[B2GP-PLYP-D3(BJ)//ωB97X-D3(BJ)] WFCl₄ + F channel of gas-phase WF₂Cl₄ dissociation (remark: not checked against measurements): 0 K bond dissociation energy = 4.01 eV
[DFT-HSE06] an O vacancy near the interface of Al2O3 on GaN(0001), 1.1 Å into the amorphous Al2O3 from interface 2, the N face, (000-1), of GaN against Al2O3, at a site bonded to 3 Al, Fermi level at the VBM of GaN, against O2 molecules (remark: one site in one model; a nearby site is lower; a lower state of another sort isn't counted; a lower structure may be missing; not checked against measurements): formation energy of the +2 charge state = 3.21 eV
[PBE0-D3(BJ) on r²SCAN+rVV10 geometries] amorphous Al₂O₃ network, reaction Al-O + HCl → Al-Cl + H-O of one molecule with one Al-O bond, one bond chosen as representative, 1.77 Å long, coordination 5 O at the attacked Al and 3 Al at the leaving O, angles to the bond at that O 130° and 134° (remark: the same calculation in r2SCAN+rVV10 missed its lab check on reaction energies; a learned potential made the glass; other bonds change too; the search is unsure in glasses with a metal; the molecule falls apart with no barrier; the attacked bond doesn't fully break; counted from a lower form of the glass): ΔEr with respect to the isolated gas molecule and the empty glass host (exothermic if < 0) = 1.84 eV
[DFT-r2SCAN] HfO₂:Be (Pca2₁, 3.12% cation-site substitution, 1.56% of O sites vacant for charge balance), (111) layer biaxially strained by +2%, one Hf₃₁BeO₆₃ quasirandom cell, no configurational averaging (remark: not checked against measurements): orientationally averaged static dielectric constant, clamped cell = 24.1, static dielectric constant perpendicular to the film plane at constant strain = 23.5, direction-averaged optical permittivity = 4.60, κ along the long axis a (static, fixed strain) = 19.9, clamped static relative permittivity along b = 26.1, static dielectric tensor component ε33 at fixed strain, with 3 along the polar axis c = 26.2